With r²SCAN with a full core hole, we obtain for an O atom (neighbours In at 2.13 Å (which has 6 O), In at 2.13 Å (4 O), In at 2.17 Å (5 O), In at 2.39 Å (6 O); 2.36 Å from the defect) at an O vacancy (charge 0; the missing O was bonded to 3 In; nearest metals In at 1.6 Å, In at 2.0 Å, In at 2.1 Å, Zn at 3.6 Å and Zn at 3.6 Å) in amorphous In-Zn oxide (In:Zn = 2:1) (1 eV broadening, energy scale calibrated to ZnO's measured peak) (remark: such values missed their lab check; a learned potential made the glass) a X-ray absorption onset E_onset at the O K edge (0.25 Mb criterion) of 530.73 eV, a centre of gravity of the oxygen K-edge X-ray absorption spectrum over 528–548 eV of 538.09 eV, an energy of the 1st of 2 peaks in the oxygen K-edge X-ray absorption spectrum of 534.2 eV and an energy of the 2nd of 2 peaks in the O K-edge XANES of 538.7 eV.
With HSE06, we obtain for P on Si's site with added H near the interface of nitrided SiO2 on the polar faces of 4H-SiC (0.7 Å into the 4H-SiC from interface 1, the Si face, (0001), of 4H-SiC against nitrided SiO2) (remark: one site in one model; a metastable level; its depth differs with its charge; this method missed its lab check) a trap energy ET − EV for the +2/+1 transition, with EV of 4H-SiC of 1.99 eV and a trap energy ET − EV for the +1/0 transition, with EV of 4H-SiC of 0.09 eV.
With B3LYP-D4/C-PCM, we obtain for water-induced Ge–O bond scission in aqueous Ge(OH)₃-OGe(OH)₃ (a molecular model of GeO₂) (no extra explicit waters, [etchant] = 1 mol/L, direct path with no adduct formed) (remark: this method missed its lab check) an increase in Gibbs energy at 25 °C across the pair of points setting the barrier in ωB97M-V of 102.6 kJ mol⁻¹.
With RPBE on rescaled rev-vdW-DF2 geometries, we obtain for Ta substituting for one Al atom in the outermost atomic layer of Al-terminated NiAl(100) (remark: the same calculation in rev-vdW-DF2 missed its lab check on pure metals; the clean slab may be magnetic) an E_f(Ta_Al) with respect to solid Ta and Al of 1.50 eV.
Calculations on the aqueous reaction Si(CH₃)₂F-OSiH₃ + H2O (Si–O cleavage, low-k organosilicate cluster model) (in neat water with 3 additional explicit waters, associative route) with ωB97M-V/C-PCM//B3LYP-D4 (remark: this method missed its lab check) yield a Gibbs energy change from the separated reactants to the first intermediate (adduct) at 25 °C of 98.1 kJ mol⁻¹ and a free energy of intermediate 2 (an adduct) with respect to the isolated reactants at 25 °C of 104.4 kJ mol⁻¹.
Calculations on one impact of a neutral 15 eV Ar atom on bare a-InGaZnO₄ (normal incidence, aimed at a point 0.1 Å from the middle of the widest gap between the top atoms, trajectory passing 1.13 Å from O 1.8 Å below the top and 1.83 Å from Zn 2.4 Å below the top, slab at 0 K, depth measured down from the host's highest atom, negative above it) with r²SCAN molecular dynamics (remark: the total energy wasn't well conserved; one trajectory, not a mean; a learned potential made the glass) yield a potential energy gained by the system at time 1.3 fs of -0.02 eV, a potential energy gained by the system at time 8.9 fs of 0.12 eV, a potential energy gained by the system at time 16.7 fs of 1.18 eV, a potential energy gained by the system at time 25.1 fs of 3.61 eV, a potential energy gained by the system at time 34.9 fs of 3.24 eV and a potential energy gained by the system at time 46.1 fs of 4.79 eV.
Calculations on N out-diffusion at the Si-terminated tetragonal WSi₂(112) surface (most weakly bound atom of a 9.7 atoms/nm² N adlayer (8 per cell), the rest remaining adsorbed, from its most stable site at a depth of 2.15–4.3 Å to its most stable subsurface site within 2.15 Å of the surface) with rev-vdW-DF2 + harmonic transition-state theory (remark: not checked against measurements; the layer reconstructs the surface, and other reconstructions may be lower) yield a base-10 logarithm of the rate constant in s⁻¹ at 200 °C of 4.6, a base-10 logarithm of the rate constant in s⁻¹ at 300 °C of 6.0 and a base-10 logarithm of the rate constant in s⁻¹ at 400 °C of 7.1.
Calculations on B_N in monoclinic ordered Sc₀.₁₂₅Al₀.₈₇₅N (space group Cm) (alloy with ordered site occupancy, 2a crystallographic site with 4 adjacent aluminum atoms, 1.94 Å away on average) with DD-RSH-CAM (remark: a charge may not be stable) yield a (4+/5+) level relative to the valence band maximum of 1.57 eV and a (4+/5+) level's depth below the conduction band minimum of 4.43 eV.
With PBEsol ΔSCF on r²SCAN+rVV10 geometries, we obtain for a C atom (bonded to 3 H and N; C-N 1.47 Å; one of 4 alike) of intact adsorbed Sn(NMe2)4 on adsorbate-free Al(111) (0.91 nm⁻² coverage) (remark: its lab check passed, but had no case like this; partly dissociated, with a bond stretched by over 18%; at best metastable, as a reacted form is lower) a C 1s core-level binding energy relative to EF (calibrated against one experimental peak) of 285.35 eV.
Calculations on the reaction CCHCH2CHCCHCH2CO* + O* → CCHCH2CHCCHCHCO* + OH* on Pt(111) with optB88-vdW//rev-vdW-DF2 (remark: the same calculation in rev-vdW-DF2 missed its lab check) yield an activation barrier with respect to the separately adsorbed reactants of 1.22 eV.
With LAK with a full core hole on r²SCAN geometries, we obtain for a hydroxyl's O at interstitial H (charge +1) in amorphous In-Zn oxide (In:Zn = 5:1) (remark: such values missed their lab check; a learned potential made the glass; some sites include a lasting rearrangement of the glass) a defect-induced shift of the O K-edge XANES centroid for the same atom (mean of 28 sites) of 1.05 eV, an O K-edge absorption centroid shift relative to the same atom without the defect, minimum over 28 sites of 0.56 eV, an O K-edge XANES centroid shift vs. the same atom without the defect (max of 28 sites) of 1.45 eV, a site-to-site variation in the centroid shift of the oxygen K-edge absorption spectrum (1σ, 28 sites) of 0.24 eV, an O K-edge absorption centroid shift relative to the same atom without the defect, averaged over the 6 sites coordinated by 2 In and 1 Zn of 0.95 eV and a mean change in the first moment of the O K-edge absorption spectrum of each atom on introducing the defect, over the 17 O atoms bonded to 3 In of 1.07 eV.
Calculations on an O atom (bonded to 1 In, 1 Ga and 1 Zn; 3.15 Å from the defect) at interstitial H (charge -1; as H on metal; nearest metals Zn at 1.7 Å, Ga at 1.9 Å, Ga at 2.8 Å, In at 2.8 Å and Zn at 2.9 Å) in a-InGaZnO (In:Ga:Zn = 1:3:6) with r2SCAN (remark: such values missed their lab check; a learned potential made the glass; usually not the lowest form at this charge) yield a ¹⁷O quadrupolar coupling constant C_Q of 5.28 MHz and an asymmetry ηQ of the quadrupole coupling tensor of 0.16.